First-principles data

Compound & Space group & Case & Method & Remark & Result \\
\hline
amorphous InGaZnO4 (cooled at 3 K/ps) & - & O atom (bonded to 2 In and 1 Ga; to 1 In and 1 Ga without the defect; 2.91 Å from the defect) at an O vacancy holding two H (charge +2; as one H on metal and a hydroxyl; the missing O was bonded to 2 In, 1 Ga and 1 Zn; nearest metals Ga at 1.9 Å, Zn at 2.1 Å, In at 2.3 Å, In at 2.5 Å and Zn at 3.3 Å) & LAK on r2SCAN geometries & such values missed their lab check; a learned potential made the glass & ¹⁷O QCC (C_Q) 4.59 MHz \\
reaction of HF₂⁻(aq) with the low-k SiOCH model cluster SiF₃-CH₃ that cleaves the Si–C bond & - & 1 further explicit water, etchant at 1 mol/L, associative path & B3LYP-D4/C-PCM & this method missed its lab check; B3LYP-D4 and ωB97M-V disagree, so the saddle may be misplaced; with so few waters the separated reactants lie too high, so the etchant seems too reactive & free energy rise between the two structures that determine the ωB97M-V barrier (25 °C) 150.5 kJ/mol \\
calcium disilicide & R3̄m, rhombohedral & Si self-interstitial (Siᵢ) & RPBE & not checked against measurements & effective formation energy at 300 °C and exact stoichiometry 2.03 eV \\
amorphous WO₃ with 4.1 × 10¹⁴ OH/cm² (model of W native oxide) & - & bis(acetylacetonato)dicarbonylruthenium adsorbed, 1.46 nm² cell & optB88-vdW//r2SCAN+rVV10 & not checked against measurements; one patch of a glass that a learned potential made & molecular ΔE_ads (negative for binding) -1.50 eV \\
a-SiO₂ with an OH site density of 4.1 sites/nm² & - & reaction O-H* + Hf(MeCp)2Me(OMe) → O-Hf(MeCp)2Me* + MeOH (Hf(MeCp)2Me(OMe) = methoxo(methyl)bis(methylcyclopentadienyl)hafnium) at a full inhibitor layer of trimethoxy(propyl)silane (bound by Si(nPr)(OMe)3 + H* → SiC5H13O2* + CH4O; 2.8 per nm²), less one molecule per cell,, 1.45 nm² cell & optB88-vdW//r2SCAN+rVV10 & not checked against measurements; a spectator ligand has slipped on or left its metal; one patch of a glass that a learned potential made; the slab has a lower form & ΔE, separated reactants → adsorbed products -0.54 eV \\
clean Ru(0001) surface & - & reaction hexyne → C6H9* + H* (by C-H scission; hexyne = 3-hexyne), 1.01 nm² cell & RPBE//r2SCAN+rVV10 & r2SCAN+rVV10 missed its lab check on barriers & reaction barrier from the adsorbed state 0.42 eV; transition-state energy relative to the separated reactants -1.11 eV \\
a-In-Zn-O (cation ratio In:Zn = 1:5) & - & Zn atom (bonded to 5 O; 3.76 Å from the defect) at an O vacancy (charge +2; the missing O was bonded to 4 Zn; nearest metals Zn at 1.9 Å, Zn at 2.0 Å, Zn at 2.1 Å, Zn at 2.5 Å and Zn at 2.9 Å) & HSE06 on r2SCAN geometries & such values missed their lab check; a learned potential made the glass & ⁶⁷Zn NMR quadrupolar coupling parameter C_Q 13.4 MHz \\
tetragonal (P42/nmc) phase of Hf₀.₅Zr₀.₅O₂ doped with Gd on 12.5% of cation sites, with 3.12% of the O sites vacant for charge compensation & - & clamped to the polar phase's (111) plane at +2% biaxial strain, in its own lowest orientation, one quasi-random Hf14Zr14Gd4O62 cell & r2SCAN+rVV10 & the tetragonal cell is distorted, and is tetragonal only on average & effective coordination number of Gd 7.4; d_mean(Gd), bond length 2.360 Å; effective coordination number of Hf 6.4; d_mean(Hf), bond length 2.129 Å; effective coordination number of Zr 6.6; d_mean(Zr), bond length 2.156 Å \\
gas-phase reaction BiMe2Br → BiMe2 + Br & - & - & PBE0-D3(BJ) & not checked against measurements & bond dissociation enthalpy (BDE) at 298 K 281.2 kJ/mol; entropy of reaction, ΔS_rxn (T = 298 K, P = 1 bar) 125 J/(mol K) \\
bilayer model 2 of a-SiO₂ on top of a-InGaZnO₄ & - & O atom (bonded to 1 Si at 1.65 Å and 2 Zn at 1.87 to 2.08 Å; 0.1 Å into the amorphous InGaZnO4 from the interface) in a stack & HSE06 ΔSCF & atoms' shifts narrowly missed their lab check; one small model of the interface & O 1s core-level shift with respect to the mean binding energy in the a-InGaZnO₄ interior 1.48 eV \\
GaEt3 adsorbed on bare C54-TiSi2(001) & - & coverage 0.64 per nm², intact & rev-vdW-DF2 & the thin slab distorts; the surface is metastable, as it has a lower form; at best metastable, as a reacted form is lower in r2SCAN+rVV10 & shortest Ga_ads–Ti_surf bond distance 2.93 Å \\
aqueous cleavage of the Si-Si bond of SiH3-SiH3 (a cluster model of silicon) by acid hydrolysis with H3O⁺ & - & 3 further explicit waters, etchant at 1 mol/L, direct path with no adduct & ωB97M-V/SMD//B3LYP-D4 & this method missed its lab check; probably too high, as the hydronium must stay beside the bond & ΔG‡(25 °C, largest rise from reactants or any earlier minimum) 172.5 kJ/mol; log10 of the reaction rate per bond in 1/s from the Eyring equation at 25 °C with 1 M etchant -17.4; log10 of the bimolecular Eyring rate constant per bond (L mol⁻¹ s⁻¹, 25 °C, dilute limit) -17.4 \\
Al(N(CH3)2)2Cp adsorbed on Al-terminated γ-TiAl(110) & - & - & rev-vdW-DF2 & - & ZPE change on adsorption 0.08 eV; Bader charge on the adsorbate (net) -1.13 e; work function change upon adsorption at one adsorbate per 1.83 nm² -0.58 eV; largest harmonic frequency of the adsorbed species 3161 cm^-1 \\
gaseous CFBr3 & - & name: tribromofluoromethane & binary-encounter-Bethe (BEB) theory on Hartree-Fock orbitals with an ωB97M-V threshold & not checked against measurements & electron-impact total ionization cross section (TICS) at 12 eV 0.303 Å²; electron-impact total ionization cross section (TICS) at 15 eV 2.11 Å²; electron-impact total ionization cross section (TICS) at 20 eV 5.27 Å²; electron-impact total ionization cross section (TICS) at 30 eV 9.44 Å²; electron-impact total ionization cross section (TICS) at 50 eV 12.8 Å²; electron-impact total ionization cross section (TICS) at 70 eV 13.4 Å² \\
SiCl adlayer on the Si-terminated NiSi₂(111) surface & - & 1.15 nm² cell & r2SCAN+rVV10//rev-vdW-DF2 & not checked against measurements & mean energy of formation per adspecies at a surface density of 0.9 nm⁻², relative to SiH₄(g), HCl(g) and H₂(g) -0.80 eV; mean energy of formation per adspecies at a surface density of 3.5 nm⁻², relative to SiH₄(g), HCl(g) and H₂(g) -1.29 eV; mean energy of formation per adspecies at a surface density of 5.2 nm⁻², relative to SiH₄(g), HCl(g) and H₂(g) -1.33 eV; mean energy of formation per adspecies at a surface density of 10.4 nm⁻², relative to SiH₄(g), HCl(g) and H₂(g) -0.87 eV \\
clean W(110) surface & - & reaction C3H9Si* + H2O → C3H10OSi + H* at a full inhibitor layer of chlorotrimethylsilane (bound by SiMe3Cl → SiC3H9* + Cl*; 2.0 per nm²), 1.48 nm² cell & rev-vdW-DF2//r2SCAN+rVV10 & r2SCAN+rVV10 missed its lab check on layers' densities and losses; a higher saddle may lie on the way & transition-state energy relative to the separated reactants 0.17 eV; largest barrier from any local minimum along the path 1.56 eV \\